- monoclinic HfO2 (P21/c), Ba on Hf's site next to La on Hf's site: r2SCAN (remark: the host may rearrange around Ba_Hf–La_Hf(-1); the host may rearrange around Ba_Hf(0)) association energy (isolated defects minus complex) for Ba_Hf (q = 0) + La_Hf (q = -1) -> (Ba_Hf–La_Hf) (q = -1) 0.27 eV